Simulation summary

GGA-PBEsol gives Ba4SbTe2Cl (space group I4/mmm, no. 139) a bulk modulus of 29 GPa.
LDA predicts that VMo3 (space group Fm-3m, no. 225) has a bulk modulus of 275 GPa.
GGA-PBEsol predicts that Ba2MgSeO6 (space group Fm-3m, no. 225) has a bulk modulus of 130 GPa.
GGA-PBEsol gives BaSrAg2Zn2 (space group P-3m1) a bulk modulus of 36 GPa.
PET-OMat-S (machine-learned potential) predicts that InAl4P5 (space group R3m, no. 160) has a bulk modulus of 77 GPa.
GGA-PBEsol gives La3LuN2Se2F2 (space group Cm, no. 8) a bulk modulus of 63 GPa.
PET-OMat-S+D3(BJ) (machine-learned potential) gives Na2SrI4 (space group C2/m) a bulk modulus of 14 GPa.
GGA-PBEsol gives K3HF2 (space group Immm, no. 71) a bulk modulus of 26 GPa.
GGA-PBEsol gives Cu2AlGaCl8 (space group C2) a bulk modulus of 8 GPa.
SevenNet-0 (machine-learned potential) gives YWF6 (space group Fm-3m, no. 225) a bulk modulus of 85 GPa.
GGA-PBEsol predicts that Fr2NbSeICl4 (space group I4mm, no. 107) has a bulk modulus of 10 GPa.
GGA-PBEsol predicts that Ga4BSb5 (space group R3m, no. 160) has a bulk modulus of 58 GPa.